Calculated properties

Q: What does PBEsol give for a (110)-oriented tetragonal zircon BiO4V surface (10.5 Å slab)?
A: The ionization potential is 7.69 eV.

Q: What does HSE06 give for a two-dimensional crystal of GaS3Sc in No. 156 (1L) (remark: doubtful)?
A: The ionization potential is 5.51 eV.

Task: estimate the PBE+D3(BJ) result for a sheet of Janus SnSSe in P3m1 (1 layer) (remark: doubtful).
Answer: ionization potential 6.28 eV

Q: What does HSE06 give for a (11-20)-oriented Pb3SSeTe surface in No. 156 (8.9 Å slab)?
A: The ionization potential is 5.18 eV.

Task: estimate the PBE+D3(BJ) result for a (100)-oriented Hg2SeTe2Zn surface in No. 44 (8.8 Å slab).
Answer: ionization potential 5.00 eV

Task: estimate the PBEsol result for a (110)-oriented diamond cubic Si surface (H-terminated 5.8 Å slab).
Answer: ionization potential 4.83 eV

Q: What does PBEsol+D3(BJ) give for the (11-20) surface of alpha-LiAlO2 in R-3m (8.5 Å film)?
A: The ionization potential is 5.94 eV.

Task: estimate the r2SCAN result for a (010)-oriented β-Mn2O7V2 surface in No. 12 (12.8 Å slab).
Answer: ionization potential 5.21 eV
Experimentally, Mn2O7V2 (phase not stated) has an ionisation energy of 5.5 eV (n-type film, UPS).